DFT results

the Rh3In5AlTe (010) surface (Fmm2) was studied in GGA-PBEsol, where its surface energy per unit area equals 1.08 J m⁻².